First-principles data

According to DFT (LDA), M-O4TaY (C2/c, no. 15) (remark: doubtful: it includes the strain energy of another functional's geometry) has an energy per atom referenced to the P2/c structure of 2.31 meV per atom.
According to DFT (r2SCAN), hexagonal ordered Sn0.5Ge0.5 (P63/mmc, no. 194) (remark: doubtful) has an energy per atom referenced to the P2/c structure of 26.71 meV per atom.